{"formula": "Ta2Te8ICl", "sg": "P1, triclinic", "xc": "r²SCANh", "remark": "doubtful: it includes the strain energy of another functional's geometry", "TaTe4I–TaTe4Cl mixing energy (P-1 endmembers as reference) [meV/atom]": 6.670}